Calculated properties

CoPt3Ni2Al6 (space group C2/m), Ge substituting for Al (next to 2 Co, 2 Ni and 4 Pt), 1 in 12 by DFT-r2SCAN (remark: not the ground state) -> length of lattice vector a 7.264 Å, b 12.70 Å, lattice constant c 4.239 Å, ⟨d⟩ from the doped site to its 8 NNs 2.565 Å, relative variation of the volume per atom 0.459 %